bare W(110), surface W atom (bonded to 10 W, and to S of the adsorbate; level with the adsorbate-free surface's top heavy atom; one of 2 alike) beside intact adsorbed PhSH, coverage 0.88 per nm² by r²SCAN ΔSCF on r²SCAN+rVV10 geometries (remark: its lab check passed, but had no case like this; at best metastable, as a reacted form is lower) -> core-level W 4f7/2 binding energy (from the Fermi level, calibrated to one measured line) 31.12 eV, core-level W 4f7/2 binding-energy shift (relative to the substrate's own line) -0.28 eV, initial-state part of the W 4f7/2 shift (relative to the substrate's own line) -0.19 eV, final-state (screening) part of the W 4f7/2 shift (relative to the substrate's own line) -0.09 eV